Simulation summary

compound  space group  system  functional  result
CdMgSe2  Pna21  temperature: 600, bands: hse06, carriers: electrons, doping: 19  strained cells' stresses (r2SCAN+rVV10)  longitudinal modulus, as AMSET was given it 72 GPa
CrVO5  P4/n  -  r2SCAN+U+rVV10  density 3.72 g/cm³; energy above competing phases 83 meV/atom
BaFPZn  P4/nmm  -  r2SCAN+rVV10  computed Kane energy of the transition across the least direct gap 0.00 eV
delafossite CuAlO2  R-3m  -  ensemble Monte Carlo (on r2SCAN's valleys corrected by HSE06)  fall of the electrons' velocity between the field of its maximum and twice that field 30 %; maximum drift velocity of electrons 1.63 10⁷ cm/s; field at which electrons reach 90% of their maximum velocity 190 kV/cm; electron mobility along the field by Monte Carlo 300 cm²/(V s); field at the electrons' peak velocity 320 kV/cm; mean energy of electrons at 300 kV/cm 0.124 eV